DFT results

## ligand substitution [Cd(H₂O)₇]²⁺ + C₃H₄N₂ ⇄ [Cd(C₃H₄N₂)(H₂O)₅]²⁺ + 2 H₂O in aqueous medium, ligand, in any protonation state: pyrazole
r²SCAN-D4/SMD//B3LYP-D4 with 12 explicit outer waters results
remark: the same calculation in ωB97M-V/SMD missed its lab check; the method's mean absolute error on like measurements is 1.9 log units
base-10 logarithm of the binding constant K at 25 °C: 3.4

## ligand exchange reaction [Ce(H₂O)₈]³⁺ + H₃SiO₄⁻ → [Ce(H₃SiO₄)(H₂O)₇]²⁺ + H₂O in water, ligand, in any protonation state: silicate
PBE0-D3(BJ)/SMD//B3LYP-D4 with no outer waters results
remark: the same calculation in ωB97M-V/SMD missed its lab check; the method's mean absolute error on like measurements is 8.8 log units
base-10 logarithm of the binding constant K at 25 °C: 12.3